Simulation summary

Within HSE06-D3(BJ)//r²SCAN+rVV10, the reaction [C4H10O3P]* + Mo(CO)6 → [C4H10O3P]Mo(CO)5* + CO at a full inhibitor layer of butylphosphonic acid (bound by BuPO3H2 + OH* → PC4H10O3* + H2O; 3.4 per nm²), less one molecule per cell, on amorphous SiO2 with 4.1 OH/nm² (cell footprint 1.45 nm²) (remark: not checked against measurements; an unconfirmed saddle; one patch of a glass that a learned potential made; the slab has a lower form) is found to have an ETS − E(separated reactants) of 0.39 eV and an ETS − EIS, with the adsorbed state as initial state (IS) of 1.29 eV.

The reaction O-H* + AlMe3 → O-AlMe2* + CH4 (AlMe3 = trimethylaluminium) at a full inhibitor layer of aniline (bound by aniline + OH* → C6H6N* + H2O; 4.5 per nm²) on amorphous Al2O3 with 7.2 OH/nm² (cell footprint 1.11 nm²) was studied in optB88-vdW//r²SCAN+rVV10 (remark: not checked against measurements; one patch of a glass that a learned potential made; the slab has a lower form), where its ETS − E(separated reactants) equals 0.58 eV, its ETS − EIS, with the adsorbed state as initial state (IS) equals 1.12 eV, its inhibitor-induced shift in transition-state energy (inhibited minus uninhibited surface, each at its best site) equals 2.06 eV, its ΔEr for forming the adsorbed products from the non-interacting reactants equals -0.65 eV and its ΔE, separated reactants → separated products equals -2.25 eV.

Within r²SCAN+rVV10, the reaction [CHO2]* + HfCp(NMe2)3 → NMe2* + [CHO2]Hf(C5H5)(NMe2)2* (HfCp(NMe2)3 = (cyclopentadienyl)tris(dimethylamido)hafnium) at a full inhibitor layer of HCOOH (bound by HCOOH → CHO2* + ½ H2; 7.4 per nm²) on bare W(110) (1.48 nm² cell) (remark: not checked against measurements; from a constrained structure, not a true saddle) is found to have an ETS − E(separated reactants) of 4.40 eV and an ETS − EIS, with the adsorbed state as initial state (IS) of 5.33 eV.

The reaction [C6H6N]* + MoCl5 → Cl* + [C6H6N]MoCl4 at a full inhibitor layer of aniline (bound by aniline + OH* → C6H6N* + H2O; 3.9 per nm²), less one molecule per cell, on amorphous Ta2O5 with 4.7 OH/nm² (cell footprint 1.27 nm²) was studied in HSE06-D3(BJ)//r²SCAN+rVV10 (remark: not checked against measurements; an unconfirmed saddle; one patch of a glass that a learned potential made; the slab has a lower form), where its ETS − E(separated reactants) equals -0.87 eV.

Within r²SCAN+rVV10, the reaction N-[C3H7Cl2Si]* + HfCp(NMe2)3 → N-Hf(C5H5)(NMe2)2* + [C3H7Cl2Si]NMe2 (HfCp(NMe2)3 = (cyclopentadienyl)tris(dimethylamido)hafnium) at a full inhibitor layer of trichloro(propyl)silane (bound by Si(nPr)Cl3 + H* → SiC3H7Cl2* + HCl; 2.6 per nm²) on amorphous Si3N4, surface groups: 4.3 NH2/nm² + 4.3 NH/nm² (cell footprint 1.16 nm²) (remark: not checked against measurements; from a constrained structure, not a true saddle; its edge-sharing tetrahedra may be unusually reactive; one patch of a glass that a learned potential made; the slab has a lower form) is found to have an ETS − E(separated reactants) of 6.46 eV and an ETS − EIS, with the adsorbed state as initial state (IS) of 7.25 eV.

The reaction [C6H15O3Si]* + HfI4 → I* + [C6H15O3Si]HfI3* at a full inhibitor layer of trimethoxy(propyl)silane (bound by Si(nPr)(OMe)3 → SiC6H15O3* + ½ H2; 1.9 per nm²) on Ru (0001), bare (cell footprint 1.57 nm²) was studied in optB88-vdW//r²SCAN+rVV10 (remark: not checked against measurements; the top may be a constrained point on the way into the layer), where its ETS − E(separated reactants) equals -0.72 eV.

The reaction Si-H + H2 → Si-H + H2 of one molecule with one Si-H bond in hydrogenated amorphous silicon carbonitride (a-SiCN:H, 39 at.% H, Si36N22C28H54 cell) (averaged over 3 representative bonds) was studied in r²SCAN on r²SCAN+rVV10 geometries (remark: barely checked against measurements; the glass is a bond-switching model; probably about 0.2 eV too low, to judge by coupled cluster on molecules), where its ETS (vs. free gas + empty glass) equals 2.61 eV and its barrier height from the molecule's lowest-energy configuration adjacent to the bond equals 2.59 eV.

Within rev-vdW-DF2 on r²SCAN+rVV10 geometries, the reaction Si-O + H2O → Si-OH + H-O of one molecule with one Si-O bond in amorphous SiOCN containing 11 atomic percent hydrogen (modeled as Si40O40N18C10H14) (for one reaction site picked to give a low-energy product, where O joining 2 Si at 172° is displaced from Si bonded to 3 O and 1 C, breaking a 1.67 Å bond) (remark: barely checked against measurements; the glass is a bond-switching model; probably about 0.2 eV too low, to judge by coupled cluster on molecules) is found to have an ETS (vs. free gas + empty glass) of 1.08 eV and a barrier height from the molecule's lowest-energy configuration adjacent to the bond of 1.66 eV.

Within r²SCAN on r²SCAN+rVV10 geometries, the reaction Si-CH3 + H2 → Si-H + CH4 of one molecule with one Si-CH3 bond in OSG network (SiCOH) of composition Si30C10O55H30 with a third as many CH3 groups as silicon atoms (site selected as typical, Si–C distance 1.84 Å, first shell of 3 O and 1 C for the attacked Si, 3 H and 1 Si for the leaving C, Si–C–neighbor angles 111°, 111°, 111°) (remark: barely checked against measurements; the glass is a bond-switching model; other bonds change too; probably about 0.2 eV too low, to judge by coupled cluster on molecules) is found to have an ETS (vs. free gas + empty glass) of 3.01 eV and a barrier height from the molecule's lowest-energy configuration adjacent to the bond of 2.98 eV.

Within rev-vdW-DF2 on r²SCAN+rVV10 geometries, the reaction B-C + NH3 → B-NH2 + H-C of one molecule with one B-C bond in amorphous SiBCN containing 8 atomic percent hydrogen (modeled as Si28B24N54C8H10) (at one 1.64 Å bond picked for a low transition state and for a low product, with the attacked B bonded to 1 N and 2 C, and the leaving C to 2 B and 2 Si at angles of 91°, 117° and 121° to the bond) (remark: barely checked against measurements; the glass is a bond-switching model; this glass's gap and easiest reactions may be those of defects; probably about 0.2 eV too low, to judge by coupled cluster on molecules) is found to have an ETS (vs. free gas + empty glass) of -0.08 eV and a barrier height from the molecule's lowest-energy configuration adjacent to the bond of 1.12 eV.

The reaction MoCl5 → MoCl5* (between the inhibitors) at a full inhibitor layer of butanethiol (bound by BuSH → C4H9S* + ½ H2; 5.9 per nm²), less one molecule per cell, on Mo (110), bare (cell footprint 1.54 nm²) was studied in optB88-vdW//r²SCAN+rVV10 (remark: not checked against measurements; the inhibitors move aside, over an unknown barrier; the top may be a constrained point on the way into the layer), where its ETS − E(separated reactants) equals -1.34 eV.

Within r²SCAN+rVV10, the reaction Mo(PhEt)2 → Mo(PhEt)* + PhEt* (Mo(PhEt)2 = bis(ethylbenzene)molybdenum) at a full inhibitor layer of ethanol (bound by EtOH → C2H5O* + ½ H2; 6.7 per nm²), less one molecule per cell, on TiN(100) (clean surface) (cell footprint 1.78 nm²) (remark: not checked against measurements; from a constrained structure, not a true saddle) is found to have an ETS − E(separated reactants) of 2.26 eV, an ETS − EIS, with the adsorbed state as initial state (IS) of 3.16 eV and an inhibitor-induced shift in transition-state energy (inhibited minus uninhibited surface, each at its best site) of 2.29 eV.